DFT results

compound  space group  case  method  remark  result
Pd2Cu2InSn  I4mm  (100) surface, 3.8 Å film  PBEsol+DMFT  -  calculated E$_g$ 0.00 eV
KAlSeTe  I2$_1$2$_1$2$_1$  -  r²SCAN  -  elastic-constant Debye temperature T$_D$ 174.9 K
Co$_3$Pt$_5$  P4/mmm  -  HSE06  doubtful: the cells may be in different spin or electronic states, so their differences needn't come from the stated change  magnetization M 0.99 Bohr magnetons per atom
W$_3$Ge  Pm$\bar{3}$n  -  r²SCAN  -  N(E) within ~0.4 eV of E$_F$ 0.438 states/eV per atom
Mg$_5$YPt  Cmcm  zinc dopant on a platinum site (ZnPt), 1/6 substitution  r²SCAN  -  N(E) within ~0.4 eV of E$_F$ 0.459 states/eV per atom
Ca$_4$Sn$_3$GeN$_8$  R$\bar{3}$m  bismuth dopant on a tin site (BiSn), 1/6 substitution  LDA  doubtful: it includes the strain energy of another functional's geometry  substitution energy E$_{sub}$ 2.73 eV
GaVO4  Cmcm  (110) surface, 4.6 Å film  SOGGA  -  electron affinity 5.86 eV
Ti$_2$MnPt$_2$PdAl$_2$  P$\bar{4}$m2  -  GGA-PBEsol  -  a 4.094 Å; c-axis lattice parameter 6.732 Å
Ca$_3$MgMo$_4$O$_{16}$  C2  -  MACE-MPA-0 (machine-learned potential)  -  polycrystalline shear wave velocity 2.373 km/s; elastic-constant Debye temperature T$_D$ 339.9 K
ZrPdNiSn  F-43m  Ta substituting for Zr, 1 in 8  BLYP  -  N(E) within ~0.4 eV of E$_F$ 0.491 states/eV per atom
Ba$_2$Cu$_4$Zn$_5$  C2/m  (001) face, 6.2 Å thick film  PET-OMat-S (machine-learned potential)  -  surface energy 0.60 J/m2
Ti$_3$WMo$_2$B$_4$  Amm2  neutral boron-site vacancy (VB) (site 1 of 3), 30-site supercell  r2SCAN+SOC  -  N(E) within ~0.4 eV of E$_F$ 0.418 states/eV per atom